When Ba3Sr4O7 (Immm, orthorhombic) (under uniaxial strain of -3.6% in the [001] direction, other dimensions fixed) is calculated with DFT-r2SCAN (remark: without LO-TO splitting), the top zone-centre optical mode is 461 cm^-1.

When Mo6Mn4CoPd (I4/mmm) is calculated with DFT-PBEsol (remark: without LO-TO splitting), the top zone-centre optical mode is 343 cm^-1.

We ran PET-OMat-S (machine-learned potential) on La2RhPd (P4/mmm, tetragonal) (remark: without LO-TO splitting) and found that its top zone-centre optical mode is 135 cm^-1.

When HfV3P2 (I4mm, tetragonal) is calculated with DFT-PBEsol (remark: without LO-TO splitting), the top zone-centre optical mode is 425 cm^-1.

We ran DFT-PBEsol on LaPt2Al2 (P4/mmm, tetragonal) (remark: without LO-TO splitting) and found that its top zone-centre optical mode is 360 cm^-1.

We ran DFT-HSE06 on HfPd5 (Cmmm, orthorhombic) (using the VPd5 cell parameters) (remark: without LO-TO splitting) and found that its top zone-centre optical mode is 223 cm^-1.

When K2LiAgThO4 (Cm, monoclinic) is calculated with DFT-r2SCAN (remark: without LO-TO splitting), the top zone-centre optical mode is 621 cm^-1.

We ran DFT-r2SCAN on Al2GeS (I-42d, tetragonal) (-1.5% biaxial (110) strain at constant perpendicular cell length) (remark: without LO-TO splitting) and found that its top zone-centre optical mode is 410 cm^-1.

We ran DFT-r2SCAN on MgVFe4 (F-43m, cubic) (using the MgTiFe4 cell parameters) (remark: doubtful; without LO-TO splitting) and found that its top zone-centre optical mode is 374 cm^-1.

We ran DFT-PBEsol on Ca4Zn (I4/mmm, tetragonal) (using the Sr4Zn cell parameters) (remark: without LO-TO splitting) and found that its top zone-centre optical mode is 127 cm^-1.

We ran DFT-PBEsol on Ga3Al5Sb8 (R3m, rhombohedral) (remark: without LO-TO splitting) and found that its top zone-centre optical mode is 325 cm^-1.

We ran DFT-r2SCAN on AuMnO2 (C2/m, monoclinic) (remark: not the ground state; without LO-TO splitting) and found that its top zone-centre optical mode is 638 cm^-1.

When Sr5ZnO6 (C2/m, monoclinic) is calculated with MACE-MPA-0 (machine-learned potential) (remark: without LO-TO splitting), the top zone-centre optical mode is 430 cm^-1.

When HgZn3Se2Te2 (R3m, rhombohedral) (+2% strain applied along the [1-100] axis) is calculated with MACE-MPA-0 (machine-learned potential) (remark: without LO-TO splitting), the top zone-centre optical mode is 202 cm^-1.

We ran DFT-PBEsol on BaPb2SnTe4 (P4/mmm, tetragonal) (remark: without LO-TO splitting) and found that its top zone-centre optical mode is 141 cm^-1.

When In2SnBi2 (C2/m, monoclinic) ((100)-plane biaxial strain: +1%) is calculated with DFT-r2SCAN (remark: without LO-TO splitting), the top zone-centre optical mode is 110 cm^-1.

When MgPb2SnS4 (P2/m) (+1.2% uniaxial strain along [100]) is calculated with DFT-PBEsol (remark: without LO-TO splitting), the top zone-centre optical mode is 242 cm^-1.

When Al2PSbO8 (Cmmm, orthorhombic) is calculated with DFT-PBEsol (remark: without LO-TO splitting), the top zone-centre optical mode is 878 cm^-1.

We ran DFT-PBEsol on PbSn3Se4 (Cmmm) (remark: without LO-TO splitting) and found that its top zone-centre optical mode is 147 cm^-1.

When YHTeSe (Pm, monoclinic) is calculated with r2SCAN+D3(BJ) (remark: without LO-TO splitting), the top zone-centre optical mode is 2371 cm^-1.

When NbIrNiZn (I-4m2) is calculated with DFT-PBEsol (remark: without LO-TO splitting), the top zone-centre optical mode is 251 cm^-1.

We ran PET-OMat-S (machine-learned potential) on CoGe2 (Cmce) (+1.5% biaxial strain in the (001) plane) (remark: without LO-TO splitting) and found that its top zone-centre optical mode is 262 cm^-1.

We ran PET-MAD-S 1.6 (machine-learned potential) on Mg2Cd3S4Se (Imm2) (remark: without LO-TO splitting) and found that its top zone-centre optical mode is 371 cm^-1.

We ran DFT-r2SCAN on Ga5As4Sb (I-4, tetragonal) (remark: without LO-TO splitting) and found that its top zone-centre optical mode is 261 cm^-1.